compound  case  method  remark  result
cubic gallium(III) antimonide  gallium–antimony divacancy (V_Ga–V_Sb), ground-state structure at each charge state q  HSE06  a charge isn't stable at this strain; not checked against measurements  strain-induced change in formation energy of the defect in charge state -2 with the Fermi level at the valence band maximum, most favourable orientation, (001) biaxial strain of +2% -154 meV
diamond cubic elemental silicon  sulfur–sulfur defect pair (S_Si–S_Si), ground-state structure at each charge state q  HSE06  a charge isn't stable at this strain  change in defect formation energy at +2% biaxial strain in the (001) plane, most favorable orientation, charge state 0 -126 meV